{"compound": "clean Si(100)-p(2×2) with buckled dimers", "system": "S atom (bonded to 2 Si of the surface) of adsorbed atomic S, areal coverage of 0.85 per square nanometer", "method": "PBEsol ΔSCF on r²SCAN+rVV10 geometries", "remark": "not checked against measurements", "S 2p3/2 CLS relative to S coordinated to 2 H in an isolated H2S molecule [eV]": -3.58}
{"compound": "bare Mo(110) slab", "system": "S atom (in C4H4S; bonded to C, and to 2 Mo of the surface) of reacted thiophene (rearranged), areal coverage of 0.89 per square nanometer", "method": "PBEsol ΔSCF on r²SCAN+rVV10 geometries", "remark": "not checked against measurements; other products may be lower", "core-level S 2p3/2 binding-energy shift (relative to S bonded to 2 C in gaseous thiophene, after adding the adsorbate-free surface's work function) [eV]": -2.68}
{"compound": "adsorbate-free (111) surface of CoSi2 with Si/Co/Si as its top three atomic layers", "system": "S atom (bonded to 2 O, and to Co of the surface) of intact adsorbed SO2, areal coverage of 0.91 per square nanometer", "method": "RPBE ΔSCF on r²SCAN+rVV10 geometries", "remark": "not checked against measurements", "S 2p3/2 BE shift from S with 2 bonded O neighbors in SO2 vapor (WF of the adsorbate-free surface added) [eV]": -4.52}
{"compound": "0.25 ML O(hcp)/Ru(0001)-(2×2)", "system": "S atom (bonded to 3 O and C) of intact adsorbed MeSO3H, areal coverage of 0.99 per square nanometer", "method": "r²SCAN ΔSCF on r²SCAN+rVV10 geometries", "remark": "not checked against measurements; at best metastable, as a reacted form is lower", "core-level S 2p3/2 binding-energy shift (relative to S bonded to 3 O and C in gaseous MeSO3H, after adding the adsorbate-free surface's work function) [eV]": -1.25, "initial-state part of the S 2p3/2 shift (relative to S bonded to 3 O and C in gaseous MeSO3H, after adding the adsorbate-free surface's work function) [eV]": 0.82, "final-state (screening) part of the S 2p3/2 shift (relative to S bonded to 3 O and C in gaseous MeSO3H, after adding the adsorbate-free surface's work function) [eV]": -2.07}
{"compound": "dried a-SiO2 slab with a free OH coverage of 1.4 nm⁻² and strained Si exposed at the surface", "system": "S atom (in C2H5S; bonded to C, and to Si of the surface; accepting an H bond from O) of reacted EtSH (split into C2H5S (on Si) and H (on O)), areal coverage of 0.69 per square nanometer", "method": "HSE06 ΔSCF on r²SCAN+rVV10 geometries", "remark": "not checked against measurements; one small patch, and a learned potential made the glass; the surface is metastable, as it has a lower form; other products may be lower", "binding-energy shift ΔE_b of the S 2p3/2 photoelectron peak from that of S bound to H and C in gas-phase EtSH [eV]": -0.92}
{"compound": "bare Ir(111)", "system": "S atom (bonded to 2 O, and to 2 Ir of the surface) of intact adsorbed SO2, coverage 0.98 per nm²", "method": "PBEsol ΔSCF on r²SCAN+rVV10 geometries", "remark": "not checked against measurements", "S 2p3/2 BE shift from S with 2 bonded O neighbors in SO2 vapor (WF of the adsorbate-free surface added) [eV]": -3.79}
{"compound": "bare Rh(111) slab", "system": "S atom (bonded to 3 Rh of the surface) of reacted H2S (split into S (on Rh) and 2 × H (on Rh)), areal coverage of 1.01 per square nanometer", "method": "PBEsol ΔSCF on r²SCAN+rVV10 geometries", "remark": "not checked against measurements; other products may be lower", "S 2p3/2 BE shift from S with 2 bonded H neighbors in H2S vapor (WF of the adsorbate-free surface added) [eV]": -3.06}
{"compound": "clean NiAl(110)", "system": "S atom (bonded to C, and to Al and Ni of the surface) of intact adsorbed COS, areal coverage of 1.08 per square nanometer", "method": "RPBE ΔSCF on r²SCAN+rVV10 geometries", "remark": "not checked against measurements; at best metastable, as a reacted form is lower", "chemical shift of the sulfur 2p3/2 binding energy relative to sulfur bonded to carbon in COS vapour, corrected by adding the work function of the adsorbate-free surface [eV]": -3.98}
{"compound": "bixbyite-phase In2O3(111) after hydroxylation, with 3.4 OH/nm² in bridging positions", "system": "S atom (in C2H5S; bonded to C, and to In of the surface; accepting 2 H bonds from O) of reacted EtSH (split into C2H5S (on In) and H (on O)), areal coverage of 0.56 per square nanometer", "method": "r²SCAN ΔSCF on r²SCAN+rVV10 geometries", "remark": "not checked against measurements; other products may be lower", "binding-energy shift ΔE_b of the S 2p3/2 photoelectron peak from that of S bound to H and C in gas-phase EtSH [eV]": -3.29, "initial-state part of the S 2p3/2 shift (relative to S bonded to H and C in gaseous EtSH) [eV]": -1.10, "final-state (screening) part of the S 2p3/2 shift (relative to S bonded to H and C in gaseous EtSH) [eV]": -2.19}
{"compound": "bare W(110) slab", "system": "S atom (in C4H9S; bonded to C, and to 3 W of the surface) of reacted BuSH (split into C4H9S (on W) and H (on W)), areal coverage of 0.88 per square nanometer", "method": "r²SCAN ΔSCF on r²SCAN+rVV10 geometries", "remark": "not checked against measurements; other products may be lower", "core-level S 2p3/2 binding-energy shift (relative to S bonded to H and C in gaseous BuSH, after adding the adsorbate-free surface's work function) [eV]": -1.17, "initial-state part of the S 2p3/2 shift (relative to S bonded to H and C in gaseous BuSH, after adding the adsorbate-free surface's work function) [eV]": 2.41, "final-state (screening) part of the S 2p3/2 shift (relative to S bonded to H and C in gaseous BuSH, after adding the adsorbate-free surface's work function) [eV]": -3.58}
{"compound": "hydroxylated monoclinic ZrO2(-111), with 4.5 bridging OH per nm²", "system": "S atom (in C2H5S; bonded to C, and to 2 Zr of the surface) of the adsorbed product of the step OH* + EtSH → SEt* + H2O, coverage 0.75 per nm²", "method": "HSE06 ΔSCF on r²SCAN+rVV10 geometries", "remark": "not checked against measurements; the product may have lower forms", "binding-energy shift ΔE_b of the S 2p3/2 photoelectron peak from that of S bound to H and C in gas-phase EtSH [eV]": -3.12}
{"compound": "pristine NiSi(010) in the Pnma setting with b as the smallest lattice parameter", "system": "S atom (bonded to O and 2 Cl, and to Si of the surface) of intact adsorbed SOCl2, areal coverage of 0.89 per square nanometer", "method": "RPBE ΔSCF on r²SCAN+rVV10 geometries", "remark": "not checked against measurements; the thin slab distorts; the surface is metastable, as it has a lower form; at best metastable, as a reacted form is lower", "shift in sulfur 2p3/2 binding energy, after addition of the substrate's work function before adsorption, from that of sulfur bonded to O and 2 Cl in SOCl2 vapour [eV]": -5.58}
{"compound": "hydroxylated monoclinic HfO2(-111), with 2.3 terminal OH and 2.3 bridging OH per nm²", "system": "S atom (bonded to H and C, and to Hf of the surface; donating an H bond to O) of intact adsorbed EtSH, coverage 0.76 per nm²", "method": "r²SCAN ΔSCF on r²SCAN+rVV10 geometries", "remark": "not checked against measurements", "binding-energy shift ΔE_b of the S 2p3/2 photoelectron peak from that of S bound to H and C in gas-phase EtSH [eV]": -1.00, "initial-state part of the S 2p3/2 shift (relative to S bonded to H and C in gaseous EtSH) [eV]": 0.65, "final-state (screening) part of the S 2p3/2 shift (relative to S bonded to H and C in gaseous EtSH) [eV]": -1.65}
{"compound": "H-terminated Si0.5Ge0.5(100)-(2×1) (one H per dimer atom)", "system": "S atom (in F4S, which has no bond to the surface; bonded to 4 F) of reacted SF6 (split into F4S (with no bond to the surface) and 2 × F (on Si)), areal coverage of 0.82 per square nanometer", "method": "PBEsol ΔSCF on r²SCAN+rVV10 geometries", "remark": "not checked against measurements; one random arrangement of the alloy; other products may be lower; less sure, as electrons probably drifted into a level that the hole pulls down; a charge-transfer final state, so the main line may lie higher", "S 2p3/2 CLS relative to S coordinated to 6 F in an isolated SF6 molecule [eV]": -6.06}
{"compound": "hydroxylated (111)-oriented MgO slab with 13.1 bridged OH groups per nm²", "system": "S atom (in C2H5S, which has no bond to the surface; bonded to C) of the adsorbed product of the step OH* + EtSH → SEt* + H2O, areal coverage of 1.09 per square nanometer", "method": "PBEsol ΔSCF on r²SCAN+rVV10 geometries", "remark": "not checked against measurements; the product may have lower forms", "binding-energy shift ΔE_b of the S 2p3/2 photoelectron peak from that of S bound to H and C in gas-phase EtSH [eV]": -5.01}
{"compound": "hydroxylated (0001) surface of wurtzite ZnO with 5.6 bridging OH groups per nm²", "system": "S atom (in SH; bonded to H, and to Zn of the surface; accepting an H bond from O) of reacted H2S (split into SH (on Zn) and H (on O)), areal coverage of 0.92 per square nanometer", "method": "PBEsol ΔSCF on r²SCAN+rVV10 geometries", "remark": "not checked against measurements; the slab has an unscreened polarization field; other products may be lower", "S 2p3/2 CLS relative to S coordinated to 2 H in an isolated H2S molecule [eV]": -4.83}
{"compound": "bare amorphous Al2O3", "system": "S atom (bonded to 2 H, and to Al of the surface; donating an H bond to O) of intact adsorbed H2S, coverage 0.90 per nm²", "method": "HSE06 ΔSCF on r²SCAN+rVV10 geometries", "remark": "not checked against measurements; one small patch, and a learned potential made the glass; at best metastable, as a reacted form is lower", "S 2p3/2 CLS relative to S coordinated to 2 H in an isolated H2S molecule [eV]": 0.46}
{"compound": "bare Cu(111)", "system": "S atom (bonded to H and C, and to Cu of the surface) of intact adsorbed EtSH, coverage 1.14 per nm²", "method": "RPBE ΔSCF on r²SCAN+rVV10 geometries", "remark": "not checked against measurements", "core-level S 2p3/2 binding-energy shift (relative to S bonded to H and C in gaseous EtSH, after adding the adsorbate-free surface's work function) [eV]": -0.95}
{"compound": "bare AlN(10-10)", "system": "S atom (in SH; bonded to H, and to Al of the surface) of reacted H2S (split into SH (on Al) and H (on N)), coverage 1.08 per nm²", "method": "PBEsol ΔSCF on r²SCAN+rVV10 geometries", "remark": "not checked against measurements; other products may be lower", "S 2p3/2 CLS relative to S coordinated to 2 H in an isolated H2S molecule [eV]": -3.44}
{"compound": "β-phase Ga2O3 (010) facet with a hydroxyl layer of 5.8 terminally bound and 5.8 bridge-bonded OH per nm²", "system": "S atom (in C2H5S; bonded to C, and to Ga of the surface; accepting an H bond from O) of the adsorbed product of the step OH* + EtSH → SEt* + H2O, areal coverage of 0.73 per square nanometer", "method": "PBEsol ΔSCF on r²SCAN+rVV10 geometries", "remark": "not checked against measurements; the product may have lower forms", "binding-energy shift ΔE_b of the S 2p3/2 photoelectron peak from that of S bound to H and C in gas-phase EtSH [eV]": -2.32}
{"compound": "clean TiN(100)", "system": "S atom (bonded to 2 C, and to Ti of the surface) of intact adsorbed thiophene, areal coverage of 0.86 per square nanometer", "method": "PBEsol ΔSCF on r²SCAN+rVV10 geometries", "remark": "not checked against measurements", "core-level S 2p3/2 binding-energy shift (relative to S bonded to 2 C in gaseous thiophene, after adding the adsorbate-free surface's work function) [eV]": -3.88}
{"compound": "pristine (001) facet of C54-type TiSi2", "system": "S atom (in SH; bonded to H, and to Si and Ti of the surface) of reacted H2S (split into SH (on Si and Ti) and H (on Si and Ti)), areal coverage of 0.64 per square nanometer", "method": "PBEsol ΔSCF on r²SCAN+rVV10 geometries", "remark": "not checked against measurements; the thin slab distorts; the surface is metastable, as it has a lower form; other products may be lower", "S 2p3/2 BE shift from S with 2 bonded H neighbors in H2S vapor (WF of the adsorbate-free surface added) [eV]": -3.81}
{"compound": "bare Co(0001) slab", "system": "S atom (in C4H9S; bonded to C, and to 3 Co of the surface) of reacted BuSH (split into C4H9S (on Co) and H (on Co)), areal coverage of 1.19 per square nanometer", "method": "r²SCAN ΔSCF on r²SCAN+rVV10 geometries", "remark": "not checked against measurements; other products may be lower", "core-level S 2p3/2 binding-energy shift (relative to S bonded to H and C in gaseous BuSH, after adding the adsorbate-free surface's work function) [eV]": -1.99, "initial-state part of the S 2p3/2 shift (relative to S bonded to H and C in gaseous BuSH, after adding the adsorbate-free surface's work function) [eV]": 1.66, "final-state (screening) part of the S 2p3/2 shift (relative to S bonded to H and C in gaseous BuSH, after adding the adsorbate-free surface's work function) [eV]": -3.65}